Simulation summary

r²SCAN+rVV10 gives a surface Si atom (bonded to 3 O, and to O of the adsorbate; 1.5 Å below the adsorbate-free surface's top heavy atom) beside reacted Si(OEt)4 (split into C6H15O3Si (on O) and C2H5O (on Si)) on dried amorphous SiO2, with strained, exposed Si and 1.4 free OH per nm² (coverage 0.69 per nm²) (remark: one small patch, and a learned potential made the glass; the surface is metastable, as it has a lower form; other products may be lower) a min. Si-O bond distance of 1.64 Å, a maximum Si–O bond length of 1.67 Å and a Si–O bond length to the adsorbate of 1.62 Å.
PBEsol ΔSCF on HSE06 geometries predicts that a Si atom (bonded to 4 O at 1.60 to 1.63 Å; 1.4 Å into the amorphous SiO2 from the Si/SiO2 interface at the channel's upper face) in a stack of (110) silicon with HfO2 over an interlayer of SiO2 (remark: atoms' shifts narrowly missed their lab check; one small model of the interface; the frozen core made Si's shifts 12% too large in test molecules; includes this model's interface dipole) has a Si 2p binding energy shift relative to the average inside the Si layer of 2.74 eV, an initial-state (IS) term of the Si 2p core-level shift (CLS) with the mean line inside the Si taken as zero of 1.05 eV and an electronic relaxation contribution to the Si 2p BE shift from the average over interior atoms of the silicon layer of 1.69 eV.
harmonic transition-state theory on RPBE//rev-vdW-DF2 gives the reaction Rh(C2H4)2(Cp)* → Rh(C2H4)(Cp)* + C2H4* on Rh(111) precovered with 5.1 H per nm² (1.57 nm² cell) (remark: a lower path, on which other bonds change too, may exist; any barrier to entering the layer is left out; only an estimate, as no saddle converged; may be too fast, as any rise to the separated fragments isn't counted) a log10(reaction probability per collision from the gas) at 300 °C, site blocking by the layer ignored of -13.5.
r²SCAN+rVV10 gives adsorbed ZrCl4 on a fluorinated monoclinic HfO2 (-111) surface carrying 18.3 F atoms per nm² (coverage 0.76 × 10¹⁴ cm⁻², molecular state) (remark: partly dissociated, with a bond stretched by over 18%; the surface is metastable, as it has a lower form) a net QTAIM charge of the adsorbate of 0.15 e and an adsorption-induced change in vacuum level, ΔE_vac of 0.46 eV.